Calculations on C10H4As2S2 in P21/c with r2SCAN+D3(BJ) yield a mean distance from the As site to its first shell of neighbours of 1.665 Å.
Calculations on YWAs3 in P21/m with DFT (r2SCAN) yield a mean distance from the As site to its first shell of neighbours of 2.466 Å.
With DFT (r2SCAN), we obtain for BaWAs3 in C2/m a mean distance from the As site to its first shell of neighbours of 2.473 Å.
Calculations on Al3B5N5As3 in P3m1 with r2SCAN+rVV10 (remark: doubtful: the result may have an error that comes from the set-up or the analysis) yield a mean distance from the As site to its first shell of neighbours of 2.440 Å.
Calculations on C7H3F2As in P21/m with r2SCAN+D3(BJ) yield a mean distance from the As site to its first shell of neighbours of 1.658 Å.